Simulation summary

Q: What does DFT (LDA) give for AgTeF6 (space group Fm-3m)?
A: The cell volume per atom is 19 Å^3/atom.